Calculated properties

Compound & System & Method & d_min(Mn-Si) [Å] & d_min(Mn-Ti) [Å] & Bader-analysis charge state of the manganese solute (negative = electrons gained) [e] & Extra boundary-normal displacement of the grains compared with the clean boundary (positive = expansion) [Å] \\
\hline
C54 TiSi2 (131) twin boundary with Mn substituting for Ti & 1.37 solute atoms per nm², with a the shortest axis and c the longest & r2SCAN & 2.44 & 3.04 & 0.23 & 0.03 \\